{"compound": "AlAuSr2", "space_group": "R3m", "method": "r²SCAN", "electron-phonon resistivity at 300 K [uOhm cm]": 34.9}
{"compound": "NiZrTi2", "space_group": "P4/mmm", "method": "PBEsol", "electron-phonon resistivity at 300 K [uOhm cm]": 46.7}
{"compound": "Mo3Nb", "space_group": "Fm-3m", "method": "PBEsol", "electron-phonon resistivity at 300 K [uOhm cm]": 5.7}
{"compound": "YZnSi", "space_group": "I41md", "system": "on the lattice of LaZnSi", "method": "PBEsol", "electron-phonon resistivity at 300 K [uOhm cm]": 36.9}
{"compound": "InNb2", "space_group": "I4/mmm", "method": "PBEsol", "electron-phonon resistivity at 300 K [uOhm cm]": 33.4}
{"compound": "Ta2Nb5", "space_group": "R-3m", "method": "r²SCAN", "electron-phonon resistivity at 300 K [uOhm cm]": 23.5}
{"compound": "SnLa3O", "space_group": "Pm-3m", "method": "PBEsol", "electron-phonon resistivity at 300 K [uOhm cm]": 31.7}
{"compound": "GaRu2Sc3", "space_group": "P4/mmm", "method": "r²SCAN", "electron-phonon resistivity at 300 K [uOhm cm]": 10.5}